crystal & symmetry & method & colour CIELAB (L*) & colour CIELAB (a*) & colour CIELAB (b*) & colour CIELAB (C*) \\
\hline
Sc6Ge2PTe3 & C2/m & r²SCAN & 69 & 4 & 3 & 5 \\